Computed values

Eu1 Pd2 Sn2 [P4/nmm, #129], +1.5% biaxial strain in (100), no Poisson relaxation
functional: PET-OMat-S (machine-learned potential)
energy relative to the unstrained cell: 5.339 meV/atom
mean in-plane stress, positive in tension: 2.341 GPa

indium(II) sulfide [P6_3/mmc, #194]
functional: LDA
elastic constant C33: 44.11 GPa
elastic constant C44: 11.04 GPa
Poisson's ratio (Hill average): 0.279